DFT results

With r2SCAN+rVV10, we obtain for the orthorhombic ordered In₀.₅Al₀.₅N (320) surface [Pna2₁, #33] a surface energy of 2.1 J/m². Calculations on the monoclinic ordered In₀.₂Ga₀.₄Al₀.₄Sb (110) surface [C2, #5] with DFT-r2SCAN yield a surface energy of 0.6 J/m². With DFT-r2SCAN, we obtain for the orthorhombic O₅Sn₂Sr (021) surface [Cmcm, #63] a surface energy of 1.1 J/m². Calculations on the (211) surface of Mo3Sb5Te2 [I4/mmm] with r2SCAN+rVV10 yield a surface energy of 1.3 J/m². With r2SCAN+rVV10, we obtain for the tetragonal BiGeO₄ (110) surface [I4₁/a, #88] a surface energy of 0.7 J/m². Calculations on the rhombohedral La₂MgS₂Si₂ (101̄4) surface [R3̄m, #166] with DFT-PBEsol yield a surface energy of 0.8 J/m². With DFT-r2SCAN, we obtain for the tetragonal HV₂ (100) surface [P4₂/mnm, #136] a surface energy of 2.3 J/m². With DFT-r2SCAN, we obtain for the tetragonal Ca₂PbSSe₃Sr (100) surface [P4/mmm, #123] a surface energy of 0.3 J/m². With DFT-r2SCAN, we obtain for the orthorhombic CRe₂SiY (112) surface [Cmcm, #63] a surface energy of 2.0 J/m². Calculations on the trigonal As₂CuLuZn (112̄0) surface [P3m1, #156] with DFT-r2SCAN yield a surface energy of 0.9 J/m². Calculations on the (11-20) surface of WB2S4 [P3m1] with r2SCAN+rVV10 yield a surface energy of 1.7 J/m². With DFT-r2SCAN, we obtain for the orthorhombic BaGaLaO₄ (011) surface [P2₁2₁2₁, #19] a surface energy of 1.1 J/m².